Calculated properties

crystal & space group & system & method & remark & result \\
\hline
tetragonal IrWO$_{4}$ & I4$_{1}$md, No. 109 & -1.6% uniaxial strain along [100] & PBEsol & - & density of states within about 0.4 eV of the Fermi energy 0.448 states/eV per atom; strain energy per atom 3.003 meV per atom; longitudinal stress in uniaxial tension (+) or compression (−) -5.279 GPa \\
BaTl2O4 & Cmcm & +1.5% uniaxial strain along [001] & PBEsol & - & density of states within about 0.4 eV of the Fermi energy 0.254 states/eV per atom; strain energy per atom 0.984 meV per atom; longitudinal stress in uniaxial tension (+) or compression (−) 1.380 GPa \\
tetragonal LaPdMnGe$_{2}$ & I$\bar{4}$m2, No. 119 & spins parallel & AM05 & - & density of states within about 0.4 eV of the Fermi energy 0.564 states/eV per atom; spin polarization P close to the Fermi level -4.26 %; largest atomic spin magnetic moment 3.521 μ_B \\
tetragonal ordered Hf$_{0.5}$Ti$_{0.5}$MnCu$_{4}$Ga$_{2}$ & I4/mmm, No. 139 & - & OFR2 & - & density of states within about 0.4 eV of the Fermi energy 0.346 states/eV per atom; spin polarization P close to the Fermi level 9.71 %; largest atomic spin magnetic moment 3.748 μ_B \\
triclinic InAu$_{2}$Sb & P$\bar{1}$, No. 2 & - & PBEsol & - & density of states within about 0.4 eV of the Fermi energy 0.407 states/eV per atom; ΔE vs. Pm order 2.611 meV per atom \\
Al3CeIn5Pd2 & Cm & (100)-plane biaxial strain: +3%, cell clamped out of plane & HSE06 & - & density of states within about 0.4 eV of the Fermi energy 0.237 states/eV per atom; spin polarization P close to the Fermi level 1.08 %; largest atomic spin magnetic moment 1.025 μ_B \\
MgTi2O4 & Fd-3m & -1.2% uniaxial strain along [111] & GFN1-xTB (tight binding) & - & density of states within about 0.4 eV of the Fermi energy 1.091 states/eV per atom; strain energy per atom 0.576 meV per atom; longitudinal stress in uniaxial tension (+) or compression (−) -1.842 GPa \\
BaSrCa2Zn4Ge4 & C2/m & on the lattice of BaSrCa2Zn4Sn4 & r²SCAN & doubtful & density of states within about 0.4 eV of the Fermi energy 0.144 states/eV per atom \\
Sr8AuN4 & R-3m, rhombohedral & - & r²SCAN & - & density of states within about 0.4 eV of the Fermi energy 0.240 states/eV per atom \\
rhombohedral Sr$_{3}$In$_{2}$O$_{4}$Te$_{2}$ & R$\bar{3}$m, No. 166 & at 1.5 GPa & HSE12 & - & density of states within about 0.4 eV of the Fermi energy 0.213 states/eV per atom \\
Sr6TaS8 & Fm-3m & - & r²SCAN & - & density of states within about 0.4 eV of the Fermi energy 0.447 states/eV per atom \\
rhombohedral Te$_{3}$As$_{4}$ & R$\bar{3}$m, No. 166 & - & BEEF-vdW & doubtful & density of states within about 0.4 eV of the Fermi energy 0.200 states/eV per atom \\
monoclinic HfPdAu$_{6}$ & C2, No. 5 & - & WC & - & density of states within about 0.4 eV of the Fermi energy 0.406 states/eV per atom \\
rhombohedral TaW$_{4}$S$_{9}$Te & R3m, No. 160 & - & GFN1-xTB (tight binding) & - & density of states within about 0.4 eV of the Fermi energy 0.251 states/eV per atom \\
orthorhombic Ba$_{4}$NiBiO$_{8}$ & Cmmm, No. 65 & - & BLYP & - & density of states within about 0.4 eV of the Fermi energy 0.241 states/eV per atom \\
monoclinic C$_{4}$H$_{6}$Te$_{4}$ & P2$_{1}$/c, No. 14 & - & HSE06+D3(BJ) & - & density of states within about 0.4 eV of the Fermi energy 0.092 states/eV per atom \\